Simulation summary

Formula & Case & Theory & Remark & Result \\
\hline
bare Ni(111) & ordered monolayer of the amine C8H19N (R-NH2 → RNH2*, R = octyl) & BEEF-vdW on rev-vdW-DF2 geometries & not checked against measurements; a small difference, which magnifies errors; at one density or more, not every molecule is bonded to the surface & differential reaction energy per molecule from 4.81 to 5.50 molecules/nm² (negative = favorable) -0.9 eV \\
bare wurtzite ZnO(10-10) & ordered monolayer of the thiol C7H8S (R-SH → RS* + H*, R = benzyl, H* on a surface anion) & rev-vdW-DF2 & not checked against measurements; a small difference, which magnifies errors & differential reaction energy per molecule from 2.39 to 2.98 molecules/nm² (negative = favorable) -1.8 eV; differential reaction energy per molecule from 2.98 to 3.98 molecules/nm² (negative = favorable) -2.0 eV \\
adsorbate-free Al(111) surface & ordered monolayer of the carboxylic acid C11H5F17O2 (R-COOH → RCOO* + ½ H2, R = 1H,1H,2H,2H-perfluorodecyl) & BEEF-vdW on rev-vdW-DF2 geometries & not checked against measurements; a thicker slab binds a little more weakly; a small difference, which magnifies errors & differential reaction energy per molecule from 2.42 to 2.90 molecules/nm² (negative = favorable) -2.7 eV; differential reaction energy per molecule from 2.90 to 3.63 molecules/nm² (negative = favorable) -2.3 eV \\
uncoated rutile-phase TiO$_2$(110) & ordered monolayer of the amine C12H27N (R-NH2 → RNH2*, R = dodecyl) & r2SCAN+rVV10 on rev-vdW-DF2 geometries & not checked against measurements; sensitive to the slab's thickness; a small difference, which magnifies errors; at one density or more, not every molecule is bonded to the surface & differential reaction energy per molecule from 3.49 to 5.23 molecules/nm² (negative = favorable) -1.4 eV \\
Si(111), with one OH on each top Si atom & ordered monolayer of the silanetriol C12H28O3Si (O-H* + R-Si(OH)3 → O-Si(OH)2R* + H2O, R = dodecyl) & optB88-vdW on rev-vdW-DF2 geometries & not checked against measurements; the silanes aren't cross-linked; a small difference, which magnifies errors & differential reaction energy per molecule from 3.13 to 3.91 molecules/nm² (negative = favorable) -1.9 eV \\
uncoated rutile-phase SnO$_2$(110) & ordered monolayer of the phosphonic acid C11H25O4P (R-PO(OH)2 → RPO3H* + H*, R = 11-hydroxyundecyl, H* on a surface anion) & rev-vdW-DF2 & not checked against measurements; sensitive to the slab's thickness; a small difference, which magnifies errors; at one density or more, not every molecule is bonded to the surface; at one density or more, a proton has passed between the heads, so the equation gives their average form & differential reaction energy per molecule from 3.11 to 4.66 molecules/nm² (negative = favorable) -2.2 eV \\
adsorbate-free Rh(111) surface & ordered monolayer of the alkyne C8H6 (R-C≡CH → RCC* + ½ H2, R = phenyl) & r2SCAN+rVV10 on rev-vdW-DF2 geometries & not checked against measurements; a small difference, which magnifies errors & differential reaction energy per molecule from 3.22 to 4.02 molecules/nm² (negative = favorable) -2.8 eV; differential reaction energy per molecule from 4.02 to 4.60 molecules/nm² (negative = favorable) -1.5 eV \\
bare Pt(111) & ordered monolayer of the carboxylic acid C12H24O3 (R-COOH → RCOO* + ½ H2, R = 11-hydroxyundecyl) & rev-vdW-DF2 & not checked against measurements; a small difference, which magnifies errors & differential reaction energy per molecule from 3.75 to 4.28 molecules/nm² (negative = favorable) -1.5 eV; differential reaction energy per molecule from 4.28 to 5.00 molecules/nm² (negative = favorable) -0.9 eV \\
bare α-Al2O3(1-102) & ordered monolayer of the thiol C6H6S (R-SH → RS* + H*, R = phenyl, H* on a surface anion) & optB88-vdW on rev-vdW-DF2 geometries & not checked against measurements; a small difference, which magnifies errors & differential reaction energy per molecule from 2.74 to 4.11 molecules/nm² (negative = favorable) -1.2 eV \\
adsorbate-free Ir(111) surface & ordered monolayer of the phosphonic acid C6H6F9O3P (R-PO(OH)2 → RPO3H* + ½ H2, R = 1H,1H,2H,2H-perfluorohexyl) & r2SCAN+rVV10 on rev-vdW-DF2 geometries & not checked against measurements; a thicker slab probably binds a little more strongly; a small difference, which magnifies errors & differential reaction energy per molecule from 2.24 to 2.62 molecules/nm² (negative = favorable) -2.3 eV; differential reaction energy per molecule from 2.62 to 3.14 molecules/nm² (negative = favorable) -3.3 eV \\
adsorbate-free monoclinic ZrO$_2$(001) surface & ordered monolayer of the sulfonic acid C4H10O3S (R-SO3H → RSO3* + H*, R = butyl, H* on a surface anion) & r2SCAN+rVV10 on rev-vdW-DF2 geometries & not checked against measurements; the surface may rebuild to a lower form; a small difference, which magnifies errors; at one density or more, includes a rearrangement of the surface & differential reaction energy per molecule from 2.48 to 3.73 molecules/nm² (negative = favorable) -3.0 eV \\
clean β-Ga$_2$O$_3$ (010) surface & ordered monolayer of the thiol C8H18S (R-SH → RS* + H*, R = octyl, H* on a surface anion) & optB88-vdW on rev-vdW-DF2 geometries & not checked against measurements; the uncoated surface has a lower, rebuilt form; a small difference, which magnifies errors & differential reaction energy per molecule from 1.46 to 2.91 molecules/nm² (negative = favorable) -2.5 eV; differential reaction energy per molecule from 2.91 to 4.37 molecules/nm² (negative = favorable) -2.2 eV \\
clean RuAl(110) surface & ordered monolayer of the thiol C12H26S (R-SH → RS* + ½ H2, R = dodecyl) & optB88-vdW on rev-vdW-DF2 geometries & not checked against measurements; r2SCAN+rVV10's magnetism here may be an artefact; a small difference, which magnifies errors & differential reaction energy per molecule from 3.19 to 3.99 molecules/nm² (negative = favorable) -4.2 eV; differential reaction energy per molecule from 3.99 to 5.32 molecules/nm² (negative = favorable) -2.8 eV \\
clean AlN(10$\bar{1}$0) surface & ordered monolayer of the sulfonic acid C10H5F17O3S (R-SO3H → RSO3* + H*, R = 1H,1H,2H,2H-perfluorodecyl, H* on a surface anion) & rev-vdW-DF2 & not checked against measurements; a small difference, which magnifies errors & differential reaction energy per molecule from 2.16 to 2.59 molecules/nm² (negative = favorable) -5.5 eV; differential reaction energy per molecule from 2.59 to 3.24 molecules/nm² (negative = favorable) -5.8 eV \\
bare tetragonal SrTiO3(001), TiO2-ended & ordered monolayer of the phosphonic acid C12H27O3P (R-PO(OH)2 → RPO3H* + H*, R = dodecyl, H* on a surface anion) & r2SCAN+rVV10 on rev-vdW-DF2 geometries & not checked against measurements; a small difference, which magnifies errors; at one density or more, a proton has passed between the heads, so the equation gives their average form & differential reaction energy per molecule from 3.30 to 4.95 molecules/nm² (negative = favorable) -2.3 eV \\
adsorbate-free Cu(100) surface & ordered monolayer of the sulfonic acid C6H6O3S (R-SO3H → RSO3* + ½ H2, R = phenyl) & r2SCAN+rVV10 on rev-vdW-DF2 geometries & not checked against measurements; a small difference, which magnifies errors & differential reaction energy per molecule from 3.94 to 4.51 molecules/nm² (negative = favorable) -2.0 eV; differential reaction energy per molecule from 4.51 to 5.26 molecules/nm² (negative = favorable) -0.5 eV \\
uncoated rutile-phase GeO$_2$(110) & ordered monolayer of the carboxylic acid C11H5F17O2 (R-COOH → RCOO* + H*, R = 1H,1H,2H,2H-perfluorodecyl, H* on a surface anion) & BEEF-vdW on rev-vdW-DF2 geometries & not checked against measurements; sensitive to the slab's thickness; a small difference, which magnifies errors & differential reaction energy per molecule from 2.24 to 2.80 molecules/nm² (negative = favorable) -2.6 eV; differential reaction energy per molecule from 2.80 to 3.74 molecules/nm² (negative = favorable) -0.9 eV \\
adsorbate-free Mo(110) surface & ordered monolayer of the carboxylic acid C13H10O2 (R-COOH → RCOO* + ½ H2, R = biphenyl-4-yl) & r2SCAN+rVV10 on rev-vdW-DF2 geometries & not checked against measurements; a small difference, which magnifies errors; at one density or more, a carboxylate has bent over, and binds through its carbon too & differential reaction energy per molecule from 3.58 to 4.09 molecules/nm² (negative = favorable) -2.1 eV \\
clean GaN(10$\bar{1}$0) surface & ordered monolayer of the amine C12H27N (R-NH2 → RNH2*, R = dodecyl) & optB88-vdW on rev-vdW-DF2 geometries & not checked against measurements; a small difference, which magnifies errors; at one density or more, protons moved, so the layer isn't quite the equation's product & differential reaction energy per molecule from 2.43 to 3.04 molecules/nm² (negative = favorable) -4.5 eV; differential reaction energy per molecule from 3.04 to 4.06 molecules/nm² (negative = favorable) -2.7 eV \\
bare hexagonal La$_2$O$_3$(0001) & ordered monolayer of the carboxylic acid C7H6O2 (R-COOH → RCOO* + H*, R = phenyl, H* on a surface anion) & BEEF-vdW on rev-vdW-DF2 geometries & not checked against measurements; a small difference, which magnifies errors; at one density or more, includes a rearrangement of the surface & differential reaction energy per molecule from 2.99 to 3.74 molecules/nm² (negative = favorable) -1.6 eV; differential reaction energy per molecule from 3.74 to 4.99 molecules/nm² (negative = favorable) -1.1 eV \\
clean RuO$_2$(110) surface & ordered monolayer of the alcohol C8H18O (R-OH → RO* + H*, R = octyl, H* on a surface anion) & r2SCAN+rVV10 on rev-vdW-DF2 geometries & not checked against measurements; r2SCAN+rVV10's magnetism here may be an artefact; a small difference, which magnifies errors; at one density or more, protons moved, so the layer isn't quite the equation's product; at one density or more, without spin, though the layer may be magnetic & differential reaction energy per molecule from 3.40 to 5.10 molecules/nm² (negative = favorable) -1.6 eV \\
bare TiN(100) & ordered monolayer of the thiol C6H5F9S (R-SH → RS* + ½ H2, R = 1H,1H,2H,2H-perfluorohexyl) & rev-vdW-DF2 & not checked against measurements; a small difference, which magnifies errors & differential reaction energy per molecule from 2.80 to 3.20 molecules/nm² (negative = favorable) -1.5 eV; differential reaction energy per molecule from 3.20 to 3.74 molecules/nm² (negative = favorable) -1.3 eV \\
bare Ag(111) & ordered monolayer of the carboxylic acid C7HF5O2 (R-COOH → RCOO* + ½ H2, R = pentafluorophenyl) & BEEF-vdW on rev-vdW-DF2 geometries & not checked against measurements; a small difference, which magnifies errors & differential reaction energy per molecule from 2.78 to 3.47 molecules/nm² (negative = favorable) -0.9 eV; differential reaction energy per molecule from 3.47 to 3.97 molecules/nm² (negative = favorable) -0.3 eV \\